With r2SCAN meta-GGA, we obtain for a neutral vacant iridium site (Va_Ir) in Y3Ir2Pd (Cmmm) (24-atom host supercell, chemical potentials taken from the elemental phases) a ΔE_f of 1.36 eV. With MACE-MPA-0+D3(BJ) (machine-learned potential), we obtain for Nb2Mo2O11 (R-3m) a bulk modulus B of 52 GPa. Calculations on selenium incorporated on the sulfur sublattice (Se_S) (site 3 of 3) in AgHg2BS4 (Pmn21) (1 of 16 replaced) with B3PW91 yield a theoretical width of the largest electronic gap close to E_F of 1.889 eV and a theoretical E_gap (HOMO-LUMO) of 1.889 eV. Calculations on Zn substituting for Al (next to 1 Ag, 6 Al and 5 Cu) in Ag3Cu2Al5 (Cm) (1 in 15) with r2SCAN meta-GGA yield a unit-cell parameter a of 9.897 Å, a unit cell dimension b of 2.854 Å, a cell length c of 10.78 Å, a doped-site bond distance d_avg, averaged over the 12 nearest neighbours of 2.740 Å and a ΔV_atom/V_atom of -0.426 %. Calculations on the (101) surface plane of Rh4PtGa5 (P4/mmm) (film 8.6 angstroms in thickness) with r2SCAN meta-GGA yield a workfunction of 4.07 eV. With sX-LDA, we obtain for Cd5S2Se3 (C2) a theoretical minimum direct band gap of 1.373 eV. Calculations on rhodium incorporated on the germanium sublattice (Rh_Ge) in lithium niobate-type ZnGeO3 (25% Rh doping) with PBEsol+DMFT yield a largest paramagnetic-state d-shell local moment at long times of 0.780 μ_B and a largest instantaneous d-shell magnetic moment of 1.388 μ_B. With SevenNet-0 (machine-learned potential), we obtain for La2Pd6B (R-3m) (remark: doubtful: it relaxed to a cell whose proportions differ from the given one's by over 8%) an atomic volume of 17.6 A^3/atom. Calculations on Mo substituting for Ni in L12 MnNi3 (Pm-3m) (1 in 24) with r2SCAN meta-GGA (remark: doubtful: the average over energy may be far from the value at the Fermi level itself, and can even change the other way) yield a DOS within ~0.4 eV of E_F of 0.647 states/eV per atom. Calculations on neutral silver on the aluminum site (Ag_Al) (site 2 of 2) in Ag2Al (P-62m) (27 atoms per supercell) with OFR2 (remark: doubtful) yield a DOS within ~0.4 eV of E_F of 0.203 states/eV per atom. With r2SCAN meta-GGA, we obtain for Zr4AlN2 (Cmcm) a DOS within ~0.4 eV of E_F of 0.389 states/eV per atom. Calculations on a slab cut parallel to the (110) plane of RuB2 (about 7 Å thick, with phosphorus in place of the outermost boron) with r2SCAN meta-GGA yield a DOS within ~0.2 eV of E_F of 0.423 states/eV per atom. Calculations on the (10-11) surface of HfCu2 (P6/mmm) (11.2 Å film) with r2SCAN meta-GGA yield an E_surf of 1.81 J/m². Calculations on sulfur incorporated on the chlorine sublattice (S_Cl) in Sr2CuO2Cl (R-3m) (1 of 4 replaced) with DD-r2SCANH yield a M_tot per cell of 1 μ_B. With DFT (PBEsol), we obtain for LaMnRuP2 (I-4m2) a lowest zone-center optical phonon frequency (negative if imaginary) of 122.5 cm^-1. With HSEsol, we obtain for the (11-20) surface plane of Pb2SnSTe2 (P-3m1) (film 8.8 angstroms in thickness) an ionization potential (IP) of 4.79 eV. With r2SCAN meta-GGA, we obtain for ScZrIn (P63/mmc) a heat of formation of -0.40 eV atom⁻¹. With HSE06 hybrid DFT, we obtain for Rh substituting for Co in Zr3Co2PtAl3 (P-62m) (1 in 6) (remark: doubtful: it relaxed to a cell whose proportions differ from the given one's by over 8%) a DOS within ~0.4 eV of E_F of 0.287 states/eV per atom. With r2SCAN+rVV10, we obtain for a neutral vacant aluminum site (Va_Al) (site 2 of 2) in BiFeAl2O6 (R3) (40 atoms per supercell) (remark: not the ground state) a theoretical E_gap (HOMO-LUMO) of 0.000 eV. With DFT (PBEsol), we obtain for molybdenum incorporated on the niobium sublattice (Mo_Nb) in ordered LiTa0.5Nb0.5O3 (P4mm) (1 of 4 replaced) (remark: doubtful: the moment doesn't fit the electron count, so bands are partly filled on this k-mesh) a M_tot per cell of 0.778 μ_B and a maximum local spin moment of 0.300 μ_B. Calculations on CuFeCoGe2 (Pmma) with SevenNet-0 (machine-learned potential) yield a bulk modulus B of 134 GPa. With r2SCAN meta-GGA, we obtain for copper incorporated on the silver sublattice (Cu_Ag) in AgCNS (Pnnm) (1 of 8 replaced) a substitution energy of -0.17 eV. With PBEsol+DMFT, we obtain for gold incorporated on the manganese sublattice (Au_Mn) in KMnCO3F (P-6c2) (1 of 6 replaced) (remark: not the ground state) a largest paramagnetic-state d-shell local moment at long times of 4.884 μ_B and a largest instantaneous d-shell magnetic moment of 4.895 μ_B. With DFT (PBEsol), we obtain for a neutral Ni-on-Pt antisite (next to 2 Co, 10 Fe and 2 Ni) in Fe11Co2Pt2Ni (Pmm2) (32-atom cell, from the pure elements) a ΔE_f of 0.34 eV.